First-principles data

compound; symmetry; case; functional; remark; three-axis average of the transverse orbital MR at a field-mean free path product of 100 T nm [%]; three-axis average of the transverse orbital MR at a field-mean free path product of 1000 T nm [%]; orbital LMR at B × MFP = 100 T nm (mean of three axes) [%]; orbital LMR at B × MFP = 1000 T nm (mean of three axes) [%]
YPtGe2; Immm; r2SCAN structure, axes a < b < c; r²SCAN + SOC + Boltzmann transport with a constant mean free path; not checked against measurements; 2.3; 62; 1.1; 26